First-principles data

crystal	case	theory	remark	nearest-neighbor P-Al distance (shortest) [Å]	Bader-analysis charge state of the phosphorus solute (negative = electrons gained) [e]	change in grain boundary normal expansion with respect to the clean boundary [Å]
P substituting for Al at the Σ5 (310)[001] symmetric tilt grain boundary in θ-CuAl2	segregant areal density 1.1 nm^-2	DFT (r2SCAN)	may include another fault beside the boundary	2.41	-2.08	0.01